Computed values

Task: estimate the HSE06 result for NaAlTiSe₄ [#82].
Answer: density 3.354 g/cm³, mean distance to the nearest neighbour 2.460 Å, lattice constant a 6.409 Å, lattice constant c 9.976 Å and mean distance from the Na site to its 4 nearest neighbours 2.897 Å